With DFT (r2SCAN), we obtain for a P(Si)-Hᵢ pair in hafnon (HfSiO₄) (charge 0, atom: P with 1 H at 1.39 Å and 4 O at 1.61 to 1.67 Å, part of the defect) a ground-state Bader charge of P of 3.56 e.

With DFT (r2SCAN), we obtain for Ta(Ga) in zincblende GaP (charge +2, atom: P with 1 Ta at 2.39 Å and 3 Ga at 2.44 Å, 2.4 Å from the defect) a ground-state Bader charge of P of -0.93 e and a P Bader charge variation ΔQ with respect to the perfect lattice of -0.13 e.

With DFT (r2SCAN), we obtain for BP (F4̄3m, #216) a net Bader charge of P on the site with 4 B nearest neighbors of -0.68 e and a net Bader charge of B on the site with 4 P nearest neighbors of 0.68 e.

Calculations on a P atom (bonded to 3 H, and to Ga of the surface) of intact adsorbed PH3 on clean GaN(101̄0) surface (coverage 1.01 per nm²) with r2SCAN on r2SCAN+rVV10 geometries yield a Bader charge on P in the ground state of 1.50 e, a Bader charge of P with the core hole (hole charge included) of 0.23 e and a Bader electrons gained by the adsorbate upon core-hole creation (overestimates the charge transfer) of 0.34.

With DFT (r2SCAN), we obtain for an P atom dissolved interstitially in amorphous W₅₀Si₂₀N₃₀ (relaxed from the largest voids, mean over sites) (remark: a learned potential made the glass) a QB(P) at the TS of the lowest-Ea hop of -0.55 e, a Bader atomic volume of P at the saddle point of the lowest-barrier jump of 14.9 Å³, a magnetic moment of P at the saddle point of the lowest-barrier hop of 0 μB and a d_min(P–X), X = any atom, at the lowest-energy-barrier saddle point of 2.16 Å.

With r2SCAN on r2SCAN+rVV10 geometries, we obtain for a surface P atom (bonded to H and 3 In; 0.4 Å below the adsorbate-free surface's top heavy atom) beside the adsorbed product of the step NH3 → NH2* + H* (NH3 dissociates at a bond to H) on clean InP(110) surface (coverage 0.68 per nm²) (remark: the product may have lower forms) a Bader charge on P in the ground state of -0.17 e and a Bader charge of P with the core hole (hole charge included) of -0.52 e.

Calculations on cleavage fracture on a (111) plane decorated with P_Rh substitutional defects in Rh (Fm3̄m, #225) (4.0 P per nm² or 1 per 4 primitive cells of the plane, neutral cell, cut between atomic planes 2.19 Å apart, with P in the crystal before cleaving) with DFT (r2SCAN) yield a q_Bader(P) of 0.06 e, a shortest phosphorus-rhodium distance of 2.333 Å and a dilation normal to the plane of the sheet of 0.00 Å.

With RPBE, we obtain for Pᵢ in Co (Fm3̄m, #225) (ferromagnetic, another low site, P next to 6 Co, host Co displaced off the lattice sites, 1.32 Å from the nearest ideal Co site) a q_Bader(P) of -0.29 e, a P Bader volume of 11.7 Å³, a μ(P) of 0.04 μB and a total magnetic moment difference M_defect − M_perfect of -4.2 μB.

With DFT (r2SCAN), we obtain for an extra P atom in amorphous Ta4N (relaxed from the largest voids, mean over sites) (remark: a learned potential made the glass) a QB(P) at the TS of the lowest-Ea hop of -1.49 e, a Bader atomic volume of P at the saddle point of the lowest-barrier jump of 18.5 Å³, a magnetic moment of P at the saddle point of the lowest-barrier hop of 0 μB and a d_min(P–X), X = any atom, at the lowest-energy-barrier saddle point of 2.41 Å.